Ra2TlTaO6 [Fm-3m, no. 225]
functional: AM05
static dielectric constant: 38

Rb2KNa3F6 [C2, no. 5]
functional: DFT (r2SCAN)
static dielectric constant: 10

MgZnCdBeSe4 [I-4]
functional: DFT-PBEsol
static dielectric constant: 9

ZrSn2O6 [P-31m, no. 162]
functional: DFT-PBEsol
static dielectric constant: 19

CaHN [I4mm, no. 107], lattice fixed to that of SrHN
functional: r²SCAN+D3(BJ)
static dielectric constant: 89

CsAuCdSe2 [Cmme, no. 67], -0.75% (001) biaxial strain
functional: DFT-PBEsol
static dielectric constant: 11

In2GaAl3Sb6 [P31m, no. 157]
functional: DFT (r2SCAN)
remark: doubtful
static dielectric constant: 13

MgGeAsP [I2_12_12_1, no. 24]
functional: DFT-PBEsol
remark: doubtful
static dielectric constant: 13

Li3BrICl [Cc, no. 9], -0.75% (100) biaxial strain
functional: DFT (r2SCAN)
static dielectric constant: 5

tetragonal perovskite SrHfO3, +1.5% (110) biaxial strain, out-of-plane dimension fixed
functional: DFT-PBEsol
static dielectric constant: 48
experiment: unstrained SrHfO3 (Pnma): static permittivity 19 (approximate value)

NaAlAsH [P6_3mc, no. 186], ε = +2% along [11-20], all other strain components zero
functional: DFT (r2SCAN)
static dielectric constant: 10

Ca2AuO2I [R-3m, no. 166]
functional: DFT-PBEsol
static dielectric constant: 10